Computed values

With r2SCAN+rVV10, we obtain for the reaction La-O + NH3 → La-NH2 + H-O of one molecule with one La-O bond in amorphous LaAlO3 network (at one 2.45 Å bond picked as typical, with the attacked La bonded to 6 O, and the leaving O to 1 Al and 3 La at angles of 99°, 112° and 121° to the bond, at the transition state) (remark: a learned potential made the glass; other bonds change too; the attacked bond doesn't fully break; a higher saddle may lie on the way) a Bader charge of the attacked La of 2.16 e, a Bader charge of the leaving O of -1.47 e, a Bader charge of the molecule's N of -1.51 e and a Bader charge of the transferred H of 0.54 e.

With r2SCAN+rVV10, we obtain for the reaction La-O + HF → La-F + H-O of one molecule with one La-O bond in amorphous La2O3 network (post-reaction structure, one 2.36 Å bond selected for a low transition state, 6 O on the attacked La, 3 La on the leaving O, angles to that bond at O of 106° and 106°) (remark: a learned potential made the glass; other bonds change too; the molecule falls apart with no barrier; the attacked bond doesn't fully break) a Bader charge of the attacked La of 2.07 e, a Bader charge of the leaving O of -1.39 e, a Bader charge of the molecule's F of -0.84 e and a Bader charge of the transferred H of 0.62 e.